HfZr4Se10 (C2/m), P substituting for Se (site 3 of 5), 1 in 30 / LDA / calculated energy gap between occupied and unoccupied states: 0.000 eV
Pb4Sn2S3Se3 (Pmm2), Ga on the Sn site (GaSn) (next to 4 S and 2 Se), 1 of 4 replaced / HSE06 / calculated energy gap between occupied and unoccupied states: 0.000 eV